Calculated properties

crystal; symmetry; system; functional; result
C10H14O4Pt; #2; -2.4% biaxial strain parallel to (001); HSE06+D3; "largest Pt–ligand distance in the first coordination shell 1.981 Å; strain along the (001) plane normal 1.458 %"
LaPtAu2; C2/c; +2.4% uniaxial strain along [100]; r2SCAN meta-GGA; "largest Pt–ligand distance in the first coordination shell 3.187 Å; average strain perpendicular to the loading direction -0.889 %"
Nb16CuPt; #65; +0.8% biaxial strain parallel to (010); r2SCAN meta-GGA; "largest Pt–ligand distance in the first coordination shell 2.833 Å; strain along the (010) plane normal -0.965 %"
Pt2Ni3TiAl6; #38; -; r2SCAN meta-GGA; largest Pt–ligand distance in the first coordination shell 3.321 Å
Rh2Pt5; #12; +2% uniaxial deformation along [100]; r2SCAN meta-GGA; "largest Pt–ligand distance in the first coordination shell 2.840 Å; average strain perpendicular to the loading direction -0.746 %"
NiPt; #10; +1% uniaxial deformation along [001]; DFT (PBEsol); "largest Pt–ligand distance in the first coordination shell 2.771 Å; average strain perpendicular to the loading direction -0.296 %"
TiNb5NiPt; #25; +1.5% biaxial strain parallel to (100); r2SCAN meta-GGA; "largest Pt–ligand distance in the first coordination shell 2.928 Å; strain along the (100) plane normal -0.858 %"
Co2Pt2NiAl5; #38; +1.2% uniaxial deformation along [010]; DFT (PBEsol); "largest Pt–ligand distance in the first coordination shell 3.100 Å; average strain perpendicular to the loading direction -0.534 %"
YbPt5; #8; -1% biaxial strain parallel to (001); DFT (PBEsol); "largest Pt–ligand distance in the first coordination shell 3.319 Å; strain along the (001) plane normal 0.939 %"
Pt5Cu7; #8; +1.5% biaxial strain parallel to (001); r2SCAN meta-GGA; "largest Pt–ligand distance in the first coordination shell 2.791 Å; strain along the (001) plane normal -2.283 %"
TiPtTe4; #10; under 1 GPa; r²SCAN+D3(BJ); "largest Pt–ligand distance in the first coordination shell 2.741 Å; volumetric change -2.658 %"
W6CoPtNi4; #38; -; r2SCAN meta-GGA; largest Pt–ligand distance in the first coordination shell 2.779 Å